First-principles data

We ran HSE06 (relaxed in HSE06) on a single F-for-O substitution in an amorphous InGaZnO4 model obtained by cooling at 3 K ps⁻¹ (on a threefold-coordinated O site with Ga (1.84, 1.86 Å) and In (2.20 Å) neighbors in the pristine host) (remark: a learned potential made the glass; not checked against measurements; one site in one model) and found that its transition level (+1/-1) below E_c is -0.57 eV.